First-principles data

1. SnBeSeTe (P6₃mc, no. 186): r2SCAN+rVV10 (remark: without LO-TO splitting) top zone-centre optical mode 461 cm⁻¹
2. Hf₄AuGaN₂ (P-6m2, no. 187): PET-MAD-S 1.6 (machine-learned potential) lowest ω_opt(Γ) (< 0 if imaginary) 50.08 cm⁻¹